compound	space group	system	theory	remark	lattice thermal conductivity at 300 K for a defect concentration of 1 × 10¹⁷ cm⁻³ [W/m-K]	phonon thermal conductivity at 300 K and a defect density of 1 × 10¹⁸ cm⁻³ [W/m-K]	κ_ph (T = 300 K, n_def = 1 × 10¹⁹ cm⁻³) [W/m-K]	lattice thermal conductivity κ_L (300 K, 1e20 defects/cm³) [W/m-K]
4H-SiC	P63mc	Y on Si's site, 4H polytype, quasi-cubic (k) Si site, charge -1, no free-carrier scattering, averaged over directions	HSE06 (partly with r2SCAN force constants) + T-matrix and Boltzmann transport	the same calculation in r2SCAN missed its lab check on dopants that give free carriers; the defect's scattering is probably a little low; from a small supercell, whose images affect the defect strongly	465	427	325	163